HSE06+D3(BJ) run on zirconium(IV) molybdate (ZrMo2O8) (space group No. 12) finished: computed band gap Eg = 4.3 eV
r2SCAN meta-GGA run on (10-10) Zr6CO2 surface (space group No. 162), d_slab = 9.7 Å finished: computed band gap Eg = 0.0 eV
HSEsol run on (100) Sc2Pt5Zn surface (space group No. 55), d_slab = 8.3 Å finished: computed band gap Eg = 0.0 eV
HSE06 hybrid DFT run on (111) Ba2OsH6 surface (space group No. 225), d_slab = 4.6 Å finished: computed band gap Eg = 2.3 eV